With DFT (PBEsol), we obtain for LaYTi2S6 [Fm-3m] a ΔHf of -1.53 eV/atom. Calculations on cubic SrTiO3 [Pm-3m] (+2% uniaxial strain along [110], other dimensions held) with DFT (PBEsol) yield a strain-induced change in total energy of 4.491 meV atom⁻¹ and a tension-positive uniaxial stress of 6.407 GPa. With RPBE, we obtain for hexagonal BaSrV2S6 [P-6m2, #187] a net spin moment of 0.15 μB/atom. With DFT (PBEsol), we obtain for cubic LuIn3 [Pm-3m, #221] (remark: doubtful) an electronic DOS in a window of about ±0.2 eV centered on the Fermi energy of 0.416 states/eV per atom. Calculations on BaPbZr2O6 [Fm-3m] with DFT (r2SCAN) (remark: doubtful) yield a directional harmonic mean hole mass ⟨1/mh*⟩⁻¹ of 1.530 m_e. With WC, we obtain for hexagonal TaSiC2 [P63mc, #186] an electronic DOS in a window of about ±0.2 eV centered on the Fermi energy of 0.344 states/eV per atom. With r²SCAN+D3(BJ), we obtain for monoclinic P4S5 [P21/m, #11] (+3.6% [100]/[010] shear strain) a strain-induced change in total energy of 0.966 meV atom⁻¹ and a shearing stress of 0.374 GPa. Calculations on Sn3SeTe2 [P-3m1] (on the lattice of Pb3SeTe2) with DFT (PBEsol) yield an average nearest-neighbor distance ⟨dNN⟩ of 3.142 angstrom and an average Sn-site bond length (6 nearest neighbors) of 3.165 angstrom. With DFT (r2SCAN), we obtain for 3C-GeC (uniaxially strained by +1.2% along [111]) a low-frequency dielectric constant of 10.6. Calculations on trigonal Zn6S3SeTe2 [P3m1, #156] with DFT (LDA) yield a theoretical minimum direct energy gap of 0.308 eV. With DFT (r2SCAN), we obtain for ZrFe6Ge6 [P6/mmm] (spins ferromagnetic) a net spin moment of 1.11 μB/atom. Calculations on hexagonal SnTe2 [P63mc, #186] with r²SCAN+D3(BJ) yield a V/N of 31.7 Å3/atom. With DFT (r2SCAN), we obtain for trigonal HfSi5C6 [P3m1, #156] a theoretical minimum direct energy gap of 1.411 eV. Calculations on a two-dimensional crystal of InBCO with DFT (LDA) yield a softest optical mode frequency at q = 0 (negative if unstable) of 85.77 1/cm. Calculations on monoclinic AlGa2N3 [Cc, #9] (uniaxially strained by -1.5% along [100]) with DFT (PBEsol) yield a V/N of 11.0 Å3/atom. With CHGNet 0.3.0 (machine-learned potential), we obtain for tetragonal La2BiTiO6 [P4/mmm, #123] (pressurized to 8 GPa) a V/N of 14.4 Å3/atom. With DFT (PBE), we obtain for Hf2Ti2CN3 [Pmm2] an electronic DOS in a window of about ±0.2 eV centered on the Fermi energy of 0.370 states/eV per atom. Calculations on orthorhombic FeNiB2 [Amm2, #38] (+2% strain along [010], no Poisson relaxation) with AM05 yield an electronic DOS in a window of about ±0.2 eV centered on the Fermi energy of 0.486 states/eV per atom, a Fermi-surface average of vF of 2.846 10⁵ m/s, a spin polarisation near the Fermi level of 2.10 % and a maximum local spin moment of 0.966 μB. With hybrid DFT (HSE06), we obtain for KMgSb [P4/nmm] (on the lattice of KMgBi) a theoretical minimum direct energy gap of 1.892 eV. Calculations on hexagonal ScFe6Sn6 [P6/mmm, #191] with DFT (PBE) yield an electronic DOS in a window of about ±0.4 eV centered on the Fermi energy of 0.769 states/eV per atom, a spin polarisation near the Fermi level of -28.69 % and a maximum local spin moment of 2.227 μB. With GFN1-xTB (tight binding), we obtain for orthorhombic SnSi3 [Pmma, #51] (uniaxially strained by +3% along [010]) a strain-induced change in total energy of 5.828 meV atom⁻¹ and a tension-positive uniaxial stress of 2.458 GPa. Calculations on monoclinic CdSnO3 [C2/m, #12] (-1% biaxial strain parallel to (010)) with DFT (LDA) (remark: doubtful) yield a directional harmonic mean hole mass ⟨1/mh*⟩⁻¹ of 1.438 m_e. Calculations on monoclinic TiSiO4 [P2, #3] (uniaxially strained by -3% along [001]) with SevenNet-l3i5 (machine-learned potential) (remark: without LO-TO splitting) yield a highest-frequency Γ mode without LO–TO splitting of 1091 1/cm. Calculations on tetragonal Na2SrGeS4 [I-42m, #121] (uniaxially strained by -1.5% along [001]) with DFT (PBEsol) yield a strain-induced change in total energy of 1.029 meV atom⁻¹ and a tension-positive uniaxial stress of -0.823 GPa.